When Ca on Al's site next to Ca on Al's site in wurtzite AlN in P63mc (charge +1, spin 3/2, about C1 symmetry, nucleus: Al with 4 N at 1.85 to 1.90 Å, 3.54 Å from the atom with the most spin) is calculated with HSE06 hybrid DFT (remark: the ground state is unsure; the isotropic part lacks core polarization), the isotropic hyperfine parameter a for ²⁷Al is -9.90 MHz and the ²⁷Al dipolar hyperfine coupling b (A∥ = a_iso + 2b) is 0.27 MHz.
We ran r2SCAN on HSE06 geometries on Cl on O's site next to interstitial O in alpha-Al2O3 in R-3c (charge 0, spin 1/2, about C1 symmetry, nucleus: Al with 7 O at 1.86 to 2.17 Å, 1.86 Å from the atom with the most spin) (remark: this charge is never the stable one; the isotropic part lacks core polarization) and found that its isotropic hyperfine parameter a for ²⁷Al is -27.8 MHz and its ²⁷Al dipolar hyperfine coupling b (A∥ = a_iso + 2b) is 0.70 MHz.